## HgMg2Se2Te in Cmc2_1
r²SCAN results
formation energy per atom: -0.97 eV per atom

## Pt2Nb2S4TeSe3 in P1
r2SCAN+D3(BJ) results
formation energy per atom: -0.69 eV per atom

## Ga3Al2N2SbP2 in Cm
PET-OMat-S (machine-learned potential) results
formation energy per atom: -0.34 eV per atom

## V2CS2 in P-3m1, 2D sheet, number of layers: 1
r2SCAN+D3(BJ) results
formation energy per atom: -0.88 eV per atom

## Hf2ZrS6 in P-31m
r2SCAN+D3(BJ) results
formation energy per atom: -1.89 eV per atom

## Cr5V3C4O4 in Cm
GGA-PBEsol results
remark: doubtful
formation energy per atom: -0.89 eV per atom

## PbNa2K2O4 in C2/m
r²SCAN results
formation energy per atom: -1.42 eV per atom

## Pt2GeSi2 in P2_1/m
PET-MAD-S 1.6 (machine-learned potential) results
formation energy per atom: -0.44 eV per atom

## AlCu2Ag in Pmmn
MACE-MPA-0 (machine-learned potential) results
formation energy per atom: -0.09 eV per atom

## hexagonal WSi2
SCAN results
formation energy per atom: -0.20 eV per atom
lab value: WSi2 (I4/mmm): formation enthalpy = -22.2 kcal/mol, or -0.321 eV/atom (298 K)

## AlIn5As4Sb2 in Pm
r2SCAN+rVV10 results
remark: doubtful: it includes the strain energy of another functional's geometry
formation energy per atom: -0.31 eV per atom

## Zn2Hg2S3Se in Cm
r²SCAN results
formation energy per atom: -0.57 eV per atom

## LiO2 in Pbca
GGA-PBEsol results
formation energy per atom: -0.99 eV per atom

## IrBa3O7 in P4/mbm
GGA-PBEsol results
formation energy per atom: -1.87 eV per atom

## AlTaTi2C2 in P-3m1
BEEF-vdW results
remark: doubtful: it includes the strain energy of another functional's geometry
formation energy per atom: -0.75 eV per atom

## K2RbBr3 in P1
LDA results
formation energy per atom: -2.08 eV per atom

## Re2ZnO8 in P-3m1
HSE06+D3(BJ) results
remark: doubtful: it includes the strain energy of another functional's geometry
formation energy per atom: -1.42 eV per atom

## Mn10B4GaGe in I422
GGA-PBEsol results
formation energy per atom: -0.33 eV per atom

## ZrMgLiNaSe4 in P2/m
TM results
formation energy per atom: -1.34 eV per atom

## Sn3K2Te5 in C2/m
SCAN results
remark: doubtful: it includes the strain energy of another functional's geometry
formation energy per atom: -0.53 eV per atom

## Ga3AlNi2Y2 in Cm
MACE-MPA-0 (machine-learned potential) results
formation energy per atom: -0.66 eV per atom

## Mo8V3 in C2/m
GGA-PBEsol results
formation energy per atom: -0.11 eV per atom

## Zn6IrCaBa in P3m1
HSE results
formation energy per atom: -0.19 eV per atom

## InMn7Ti in Imm2
GGA-PBEsol results
remark: doubtful
formation energy per atom: 0.05 eV per atom